Simulation summary

Rb2RuOs3O12 (space group R-3m); r2SCAN meta-GGA; E_form -1.32 eV per atom
MgCrPuO6 (space group P-31c); r2SCAN+U; Cr quadrupolar coupling constant CQ (absolute value) 4.79 MHz; frequency of the uppermost Cr NQR line 2.39 MHz; principal EFG component Vzz at the O site 5.59 ×10²¹ V/m²; asymmetry parameter of the electric field gradient at O 0.53; O quadrupolar coupling constant CQ (absolute value) 3.46 MHz; frequency of the uppermost O NQR line 0.989 MHz